Simulation summary

1. TlFe2S3 in P21/m: r2SCAN elastic stiffness C11 26.8 GPa, elastic stiffness C12 10.9 GPa, elastic stiffness C13 10.3 GPa, elastic stiffness C22 77.5 GPa, elastic stiffness C23 9.7 GPa, elastic stiffness C33 26.6 GPa